derived from HSE06, and from the study of a defect (r²SCAN, against HSE06's band edges) gives the H interstitial in K3Er2(PO4)3 (C2/c) (remark: 4f levels left out) a H⁺ formation energy at the hydrogen donor level of 2.17 eV.